1. tetragonal Cs2RbI3 (cesium rubidium iodide) (I4/mmm, tetragonal), uniaxially strained by -1.5% along [001]: MACE-MPA-0+D3(BJ) (machine-learned potential) energy difference ΔE with respect to the unstrained lattice 1.039 meV/atom, uniaxial tensile stress (negative in compression) -0.435 GPa
2. perovskite-type rubidium niobate (Amm2, orthorhombic), uniaxially strained by -2.4% along [001]: rev-vdW-DF2 energy difference ΔE with respect to the unstrained lattice 3.282 meV/atom, uniaxial tensile stress (negative in compression) -3.339 GPa
3. TaSiC2 (P3m1), +1% biaxial strain in the (0001) plane, other dimensions held: PET-OMAD-S (machine-learned potential) energy difference ΔE with respect to the unstrained lattice 3.450 meV/atom, average of the two in-plane principal stresses (tension taken as positive) 4.446 GPa
4. 3R-MoS2 (R3m), +1.5% shear strain between [0001] and [11-20]: SevenNet-l3i5+D3(BJ) (machine-learned potential) energy difference ΔE with respect to the unstrained lattice 0.163 meV/atom, tangential stress 0.196 GPa
5. orthorhombic ZrTiSi2 (zirconium titanium silicide) (Pmn2_1, orthorhombic), uniaxially strained by -1% along [001]: PET-MAD-S 1.6 (machine-learned potential) energy difference ΔE with respect to the unstrained lattice 1.355 meV/atom, uniaxial tensile stress (negative in compression) -2.638 GPa
6. rhombohedral Mg3ZnO4 (magnesium zinc oxide) (R-3m, rhombohedral), uniaxially strained by +0.5% along [11-20]: MACE-MPA-0 (machine-learned potential) energy difference ΔE with respect to the unstrained lattice 0.188 meV/atom, uniaxial tensile stress (negative in compression) 1.226 GPa
7. trigonal CeOTe (P3m1, trigonal), under biaxial strain of +0.8% in the (11-20) plane: PET-OMat-S (machine-learned potential) energy difference ΔE with respect to the unstrained lattice 0.415 meV/atom, average of the two in-plane principal stresses (tension taken as positive) 0.339 GPa
8. SnGeSi4O12 (C2), -2% biaxial strain in the (001) plane: PET-OMat-S (machine-learned potential) energy difference ΔE with respect to the unstrained lattice 3.380 meV/atom, average of the two in-plane principal stresses (tension taken as positive) -1.924 GPa